DFT results

r2SCAN+D4 run on CPNCl2 (space group Pnma) finished: magnetization M = 0.00 μB per atom
r2SCAN run on Ni3CdB (space group Pm-3m) finished: crystal density = 8.60 g/cm3, energy relative to the most stable decomposition products = 95 meV per atom, cohesive energy per atom = 4.34 eV/atom, N(EF) = 0.81 per eV per atom
r2SCAN run on AgMgVO4 (space group R-3) finished: G-modulus = 29 GPa, modulus of elasticity = 78 GPa
a learned potential, harmonic, on a structure that the potential relaxed and DFT didn't run on Nd(OH)3·H2O (space group Pnma) finished: lowest Γ-point optical phonon frequency from a machine-learned potential (negative if imaginary) = -100 cm⁻¹, ML-potential frequency of the top Gamma-point phonon excluding the LO shift = 3839 cm⁻¹, MLIP-predicted frequency of the softest cell-doubling mode (negative for an unstable mode) = -99 cm⁻¹, largest imaginary phonon frequency from a machine-learning potential (given as negative, 0 if none) = -100 cm⁻¹, highest phonon frequency from a machine-learned interatomic potential = 3839 cm⁻¹
r2SCAN+U run on ScZrVF9 (space group P2/m) finished: mean atomic volume = 18.4 Å³/atom
r2SCAN+U+rVV10 run on Cr2VO6 (space group P21) finished: magnetization M = 0.56 μB per atom
r2SCAN+U+rVV10 run on KFeCl4 (space group P-1) finished: heat of formation = -1.47 eV/atom
r2SCAN run on CsSmZnTe3 (space group Cmcm) (remark: 4f moments left out) finished: magnetization M = 0.00 μB per atom